First-principles data

[r2SCAN+D4] CdHg3As8 [C222] (remark: doubtful: it includes the strain energy of another functional's geometry): energy of mixing from CdAs2 and HgAs2 in the I4122 structure = 4.081 meV/atom